Calculated properties

| Formula | Space group | System | Functional | Theoretical E_gap [eV] |
|---|---|---|---|---|
| Ba3Bi2O5Se | P4/mmm | on the lattice of Ba3In2O5Se | B1WC | 0.81 |
| WMoIrRu | Pmmm | - | HSE | 0.00 |
| rhombohedral SrTlSCl | R3m | - | r2SCAN+rVV10 | 3.08 |
| BeCu2GeSe4 | I-4 | - | HSE | 1.56 |